Simulation summary

| compound | symmetry | method | remark | formation energy [eV/atom] | lab value |
|---|---|---|---|---|---|
| cadmium fluoride | No. 152 | DFT (PBEsol) | - | -2.0 | CdF2 (Fm-3m): formation enthalpy -700.4 kJ/mol, or -2.42 eV/atom (298 K, fluorine bomb calorimetry) |
| hafnium silicate | No. 187 | DFT (PBEsol) | - | -3.1 | HfSiO4 (hafnon (zircon structure), I41/amd): formation enthalpy -2050.6 kJ/mol (298 K, drop solution calorimetry) |
| VBiS4 | No. 187 | PBE+D3(BJ) | - | -0.3 | - |
| Ni2Co2SiGe3 | No. 6 | DFT (PBEsol) | - | -0.4 | - |
| KHgAs | P63/mmc | DFT (PBEsol) | - | -0.4 | - |
| Ga2SbF | No. 187 | DFT (LDA) | - | -0.6 | - |
| AgW4Ta3 | No. 6 | DFT (r2SCAN) | doubtful: it includes the strain energy of another functional's geometry | 0.2 | - |
| willemite-II silicon nitride | No. 220 | DFT (PBEsol) | - | -1.1 | Si3N4 (β, P63): formation enthalpy -827.8 kJ/mol |